With HSE, we obtain for Ta3Mo2Co intermetallic (space group No. 123) a frequency of the lowest Γ-point optical mode (negative values denote imaginary frequencies) of 59.14 1/cm. With rVV10, we obtain for SnSTe (space group No. 186) (+2% uniaxial strain along [1-100], other dimensions held) a frequency of the lowest Γ-point optical mode (negative values denote imaginary frequencies) of 23.00 1/cm. With PET-MAD-S 1.6 (machine-learned potential), we obtain for RbRaF6 (space group Pm-3) (+2% uniaxial strain along [001], other dimensions held) a frequency of the lowest Γ-point optical mode (negative values denote imaginary frequencies) of 97.42 1/cm. Calculations on Na2MoOBr5 (space group No. 107) with MACE-MPA-0 (machine-learned potential) (remark: not the ground state) yield a frequency of the lowest Γ-point optical mode (negative values denote imaginary frequencies) of -70.16 1/cm. With GGA-PBEsol, we obtain for GaBP2 (space group No. 160) a frequency of the lowest Γ-point optical mode (negative values denote imaginary frequencies) of 122.9 1/cm. Calculations on Ba2NiGe (barium nickel germanide) (space group No. 160) with PET-OMat-S (machine-learned potential) yield a frequency of the lowest Γ-point optical mode (negative values denote imaginary frequencies) of 49.21 1/cm. Calculations on B2 NiMn (+1.6% uniaxial strain along [110], other dimensions held) with PET-OMat-S (machine-learned potential) yield a frequency of the lowest Γ-point optical mode (negative values denote imaginary frequencies) of 228.8 1/cm. With HISS, we obtain for In3Ga2Al2Sb7 (indium gallium aluminum antimonide) (space group No. 119) a frequency of the lowest Γ-point optical mode (negative values denote imaginary frequencies) of 35.14 1/cm. With PET-MAD-S 1.6 (machine-learned potential), we obtain for magnesium chromate (space group No. 141) a frequency of the lowest Γ-point optical mode (negative values denote imaginary frequencies) of 76.36 1/cm. With GGA-PBEsol, we obtain for Ca4N2ClI (space group R-3m) (+1.2% biaxial strain in the (11-20) plane) a frequency of the lowest Γ-point optical mode (negative values denote imaginary frequencies) of 59.95 1/cm. Calculations on Pb7ZnTe8 (lead zinc telluride) (space group No. 47) with PET-OMAD-S (machine-learned potential) yield a frequency of the lowest Γ-point optical mode (negative values denote imaginary frequencies) of -88.98 1/cm. With rVV10, we obtain for Bi2STeCl2 (space group No. 156) (-1% uniaxial strain along [0001]) a frequency of the lowest Γ-point optical mode (negative values denote imaginary frequencies) of 23.29 1/cm.